We ran r²SCAN-D4//ωB97X-D3(BJ) on the TaF5···SiH2Cl2 precursor complex on the gas-phase silylation pathway to Ta(SiHCl2)F4 + HF (multiplicity: singlet) (remark: not checked against measurements) and found that its ΔH(298 K) relative to separated reactants is -28.5 kJ/mol. When gaseous SOF4 (name: thionyl tetrafluoride) is calculated with binary-encounter-Bethe (BEB) theory on Hartree-Fock orbitals with an ωB97M-V threshold (remark: not checked against measurements), the total EI cross section (15 eV) is 0.0686 Å², the total EI cross section (20 eV) is 0.472 Å², the total EI cross section (30 eV) is 2.36 Å², the total EI cross section (50 eV) is 4.95 Å², the total EI cross section (70 eV) is 6.20 Å² and the total EI cross section (100 eV) is 6.89 Å².